ThTa4S8 in P63/mmc by r2SCAN -> magnetic moment per atom 0.00 Bohr magnetons per atom
rhombohedral Ni₆Co₁₄Fe₃B₆ in R3̄m by r2SCAN -> magnetic moment per atom 1.05 Bohr magnetons per atom
Y5Se6S2 in P4332 by r2SCAN -> magnetic moment per atom 0.00 Bohr magnetons per atom
orthorhombic Ga₆Cu₆Y in Immm by r2SCAN -> magnetic moment per atom 0.00 Bohr magnetons per atom
NaCa3SiS3 in Pban by r2SCAN -> magnetic moment per atom 0.00 Bohr magnetons per atom
orthorhombic YGeSb₂ in Cmcm by r2SCAN -> magnetic moment per atom 0.00 Bohr magnetons per atom
Ba2Sr2MgCdMo2O12 in R-3 by r2SCAN+rVV10 -> magnetic moment per atom 0.00 Bohr magnetons per atom
monoclinic Pt₄IrNi₃Ta₄ in Pm by r2SCAN -> magnetic moment per atom 0.00 Bohr magnetons per atom